{"formula": "ZnAg6Al", "sg": "P-6m2", "xc": "PBEsol", "density of states within about 0.2 eV of the Fermi energy [states/eV per atom]": 0.312}